Calculated properties

[HSE06 ΔSCF on r2SCAN+rVV10 geometries] bare amorphous Al2O3, surface Al atom (bonded to 3 O, and to Cl of the adsorbate; 0.2 Å below the adsorbate-free surface's top heavy atom) beside intact adsorbed AlMe2Cl, coverage 0.90 per nm² (remark: its lab check passed, but had no case like this; one small patch, and a learned potential made the glass; its calibration, in a metal, may not carry over; at best metastable, as a reacted form is lower): binding energy Eb of the aluminum 2p3/2 level with respect to the vacuum level of the surface without adsorbates (calibrated to one measured line) = 80.00 eV
[RPBE ΔSCF on r2SCAN+rVV10 geometries] bare RuAl(110), surface Al atom (bonded to 6 Ru and 4 Al, and to W of the adsorbate; 0.1 Å below the adsorbate-free surface's top heavy atom) beside reacted W(CO)6 (split into C4O4W (on Al and Ru) and 2 × CO (on Ru)), coverage 1.00 per nm² (remark: its lab check passed, but had no case like this; its calibration, in a metal, may not carry over; other products may be lower): Al 2p3/2 BE (vs. EF, one-point calibration to experiment) = 71.90 eV
[r2SCAN ΔSCF on r2SCAN+rVV10 geometries] clean (110) surface of NiAl, surface Al atom (bonded to 6 Ni and 2 Al, and to O of the adsorbate; 0.2 Å above the adsorbate-free surface's top heavy atom) beside intact adsorbed EtOH, adsorbed at a surface density of 1.08 × 10¹⁴ per cm² (remark: its lab check passed, but had no case like this; its calibration, in a metal, may not carry over): Al 2p3/2 BE (vs. EF, one-point calibration to experiment) = 72.86 eV
[PBEsol ΔSCF on r2SCAN+rVV10 geometries] clean (10-10) surface of AlN, surface Al atom (bonded to 3 N and H; 0.1 Å below the adsorbate-free surface's top heavy atom) beside reacted SiHMe3 (split into C2H7Si (on Al and N) and CH3 (on Al)), adsorbed at a surface density of 1.08 × 10¹⁴ per cm² (remark: its lab check passed, but had no case like this; its calibration, in a metal, may not carry over; other products may be lower): binding energy Eb of the aluminum 2p3/2 level with respect to the vacuum level of the surface without adsorbates (calibrated to one measured line) = 77.85 eV
[r2SCAN ΔSCF on r2SCAN+rVV10 geometries] clean Al(111) surface, Al atom (bonded to 3 Cl, and to Al of the surface) of intact adsorbed AlCl3, adsorbed at a surface density of 0.91 × 10¹⁴ per cm² (remark: its lab check passed, but had no case like this): Al 2p3/2 BE (vs. EF, one-point calibration to experiment) = 74.03 eV, ΔEB(Al 2p3/2) relative to the substrate line = 1.37 eV, Al 2p3/2 XPS shift due to initial-state effects, measured from the substrate's own peak = 0.82 eV, relaxation contribution to the Al 2p3/2 chemical shift with respect to the substrate peak = 0.55 eV